DFT results

* N2 adsorbed on Rh(111): detailed balance with unit sticking on rev-vdW-DF2 (remark: this method missed its lab check on binding energies) log10 of the desorption rate constant in s⁻¹ at 200 °C 9.1, log10 of the desorption rate constant in s⁻¹ at 300 °C 10.1, log10 of the desorption rate constant in s⁻¹ at 400 °C 10.8
* SiH2I2 adsorbed on Si-terminated CoSi2(111): detailed balance with unit sticking on r2SCAN+rVV10//rev-vdW-DF2 (remark: the same calculation in rev-vdW-DF2 missed its lab check on binding energies) log10 of the desorption rate constant in s⁻¹ at 200 °C 11.7, log10 of the desorption rate constant in s⁻¹ at 300 °C 12.5, log10 of the desorption rate constant in s⁻¹ at 400 °C 13.1
* atomic Br on Mo(321): detailed balance with unit sticking on RPBE//rev-vdW-DF2 (remark: the same calculation in rev-vdW-DF2 missed its lab check on binding energies) log10 of the desorption rate constant in s⁻¹ at 200 °C -25.9, log10 of the desorption rate constant in s⁻¹ at 300 °C -18.9, log10 of the desorption rate constant in s⁻¹ at 400 °C -14.0
* RuO4_ads on ruthenium (0001): detailed balance with unit sticking on RPBE//rev-vdW-DF2 (remark: the same calculation in rev-vdW-DF2 missed its lab check on binding energies; some starts fell apart, so it may be short-lived) log10 of the desorption rate constant in s⁻¹ at 200 °C -13.8, log10 of the desorption rate constant in s⁻¹ at 300 °C -8.6, log10 of the desorption rate constant in s⁻¹ at 400 °C -5.0